Calculated properties

Crystal; Symmetry; System; experimental value; Functional; ΔH_f [eV per atom]
NaCl-type HgTe; -; -; HgTe (F-43m): formation enthalpy = -33.89 kJ/mol, or -0.1756 eV/atom; PBE; -0.02
Ca25Mg2O27; R-3m; -; -; r²SCAN+rVV10; -3.23
MgAl6Si3C6O4; C2; -; -; r2SCAN; -1.19
YBiO2Br2; P2_1/m; -; -; PBEsol; -2.09
KAgBr2; P2/m; -; -; r²SCAN+rVV10; -1.14
Sr3GeO5; P6_3mc; -; -; r2SCAN; -2.78
zinc blende GaP; F-43m; -; formation enthalpy = -24.4 kcal/mol (sphalerite, 298 K, dissociation pressure); r²SCAN+rVV10; -0.52
Zr2GeSb3; Pmc2_1; -; -; r2SCAN; -0.65
TbAl2; Fd-3m; -; -; BEEF-vdW; -0.54
V2Mo2O11; P-1; -; -; r²SCAN+rVV10; -2.26
SrGa2Se4; Cccm; -; -; HSE06+D3; -1.23
KLiNb2O6; P4mm; -; -; HSE06+D3; -2.58
Th2N2IBr; P4mm; -; -; r²SCAN+rVV10; -2.16
delafossite CuGaO2; R-3m; -; -; r²SCAN+rVV10; -1.54
Ni12Al8Si4H; P1; ISPIN = 1; -; r2SCAN; -0.53
AcPtSi; P4/nmm; -; -; r²SCAN+rVV10; -0.86